Calculated properties

| formula | space group | case | method | work function φ [eV] |
|---|---|---|---|---|
| tetragonal intermetallic Sc4Cu3Ag (0 0 1) surface | P4/mmm | Sc-terminated, with Cu, Sc, Cu, Sc and Cu beneath | r2SCAN meta-GGA | 3.38 |
| tetragonal intermetallic LaNiPtGa2 (0 0 1) surface | P4/nmm | terminated by a half-occupied layer of La, with Pt beneath | r2SCAN meta-GGA | 2.42 |
| hexagonal MgNi6Si6 (magnesium nickel silicide) | P6/mmm | (10-11) slab, Si-terminated, with 3 Ni beneath | r2SCAN meta-GGA | 5.14 |
| triclinic C20H31N8O11V3Zn2 (0 1 0) surface | P1 | terminated by a half-occupied layer of H, with N beneath | r2SCAN+rVV10 | 4.27 |